DFT results

Q: What does PBEsol give for Ti-site Mg in L12 TiCo3 (1 of 8 replaced) (remark: doubtful: the cells may be in different spin or electronic states, so their differences needn't come from the stated change)?
A: The lattice parameter along the a axis is 3.558 angstrom and the per-atom volume change ΔV/V0 is 2.557 %.

Task: estimate the SevenNet-l3i5 (machine-learned potential) result for AgCu5 in Cmmm, no. 65.
Answer: volume 12.9 A^3/atom

Q: What does r2SCAN give for a neutral vacant O site in MnPbTeO6 in P312, no. 149 (calculated in a cell of 27 atoms) (remark: not the ground state)?
A: The calculated widest gap in the density of states around EF is 1.005 eV and the calculated highest occupied to lowest unoccupied eigenvalue gap is 1.005 eV.

Task: estimate the PBEsol result for the (100) face of Ag8In3 in C2/m, no. 12 (13.5 Å thin film).
Answer: density of electronic states g(E) within roughly 0.2 eV on either side of the Fermi level 0.339 states/eV per atom

Task: estimate the r2SCAN result for Ba6HfZr3O14 in Amm2, no. 38.
Answer: alloy formation enthalpy from the I4/mmm parent compounds Ba3Hf2O7 and Ba3Zr2O7 0.129 meV/atom

Task: estimate the HSE06 result for the (010) surface of InAl2P3 in Cc (5.9 Å film).
Answer: calculated bandgap 1.32 eV

Q: What does N12 give for Hf5VRu4 in P4/mmm (remark: not the ground state; doubtful: it includes the strain energy of another functional's geometry)?
A: The formation enthalpy is -0.61 eV atom⁻¹.

Q: What does MACE-MPA-0 (machine-learned potential) give for the (010) face of Zr6C5O in C2/m, no. 12 (4.9 Å thin film)?
A: The surface energy γ is 3.55 J/m^2.